DFT results

According to AM05, Hf3Ta3In2 in I4mm, tetragonal (remark: doubtful: it includes the strain energy of another functional's geometry) has a formation energy from the elements of -0.09 eV atom⁻¹.

According to optB86b-vdW, MgZrSi2O7 in C2, monoclinic (remark: doubtful: it includes the strain energy of another functional's geometry) has a formation energy from the elements of -3.18 eV atom⁻¹.